Simulation summary

Mg5Ag4Cu (P4/mmm), (101) surface, 12.6 Å film by HSE12s → theoretical band gap 0.00 eV
tetragonal FeCo$_3$Pt$_4$ (I4/mmm), neutral platinum-on-iron antisite defect, 32-atom cell by DFT-r2SCAN → density of states within about 0.4 eV of the Fermi level 0.716 states/eV per atom, spin polarisation near the Fermi level -55.04 %, net spin moment of the cell 41.09 μB, largest spin moment on one atom 3.383 μB